First-principles data

Within AM05, Mg2La2N2SO (space group Pm) (remark: doubtful: it includes the strain energy of another functional's geometry) is found to have a MgLaNO–MgLaNS mixing energy (Pmc21 endmembers as reference) of 64.57 meV/atom.